monoclinic AlGaInSb₃ (Cm, monoclinic) | SevenNet-0 (machine-learned potential) | volume: 32.2 Å³/atom
trigonal SnSi₂Ge₃ (P3m1, trigonal), +3% biaxial strain in the (0001) plane | PET-OMAD-S (machine-learned potential) | energy relative to the unstrained cell: 16.45 meV/atom | mean in-plane stress, positive in tension: 3.600 GPa
rhombohedral PbBaF₂Cl₂ (R3̄m, rhombohedral), on the lattice of BaCaF2Cl2 | PBE | theoretical band gap: 2.87 eV
w-AlN, on the lattice of GaN | RPBE | theoretical smallest direct gap: 3.592 eV [lab value: unstrained AlN (P63mc): band gap = 6.0 eV (direct)]
B1 NaF, at 4 GPa | HSEsol | theoretical smallest direct gap: 8.982 eV [lab value: NaF (Fm-3m) at ambient pressure: band gap = 11.5 eV (approximate value)]
B2 AlRh | LDA | density of states within about 0.2 eV of the Fermi level: 0.273 states/eV per atom | mean Fermi velocity: 5.625 10⁵ m/s
rhombohedral ordered InSe₀.₇₅S₀.₂₅ (R3m, rhombohedral), -2.4% biaxial strain in the (0001) plane | HSE06 | theoretical smallest direct gap: 1.247 eV
orthorhombic Ni₂IrTiSi₈ (Cmmm, orthorhombic) | PET-OMat-S (machine-learned potential) (remark: without LO-TO splitting) | highest zone-center phonon: 378 cm-1
cubic Pb₃NSb (Pm3̄m, cubic) | PBE | density: 9.463 g/cm³ | mean distance to the nearest neighbour: 2.763 Å | lattice constant a: 5.103 Å | mean distance from the Pb site to its 2 nearest neighbours: 2.552 Å
tetragonal Zr₂CaSrO₆ (P4/mmm, tetragonal) | PBE | volume: 14.3 Å³/atom
tetragonal PbCsBr₂Cl (P4/mmm, tetragonal) | LDA | lattice constant a: 5.793 Å | lattice constant c: 5.511 Å | density: 4.807 g/cm³ | mean distance to the nearest neighbour: 3.060 Å | shortest distance from Cs to its first shell of neighbours: 3.998 Å | longest distance from Cs to its first shell of neighbours: 4.096 Å
tetragonal SnTiBa₂O₆ (P4/mmm, tetragonal), -1.2% uniaxial strain along [001] | r2SCAN | theoretical band gap: 3.01 eV